DFT results

compound	symmetry	method	result	experiment
SrLaAgSe3	C2/m	PET-OMAD-S (machine-learned potential)	cell volume per atom 27.3 A^3/atom	-
CaGa$_{2}$S$_{4}$ (calcium gallium sulfide)	I422	GW (G₀W₀@HSE06)	theoretical smallest direct gap 4.956 eV	CaGa2S4 (orthorhombic, Fddd): band gap = 4.2 eV